First-principles data

an O vacancy near the interface of amorphous Al2O3 on amorphous SiO2, 0.5 Å into the amorphous SiO2 from interface 1; HISS (remark: one site in one model; a metastable level in HSE06; the defect moves or rebonds away from this site; the same calculation in HSE06 missed its lab check); (-1/-2) charge transition level above the a-Al2O3 VBM 4.96 eV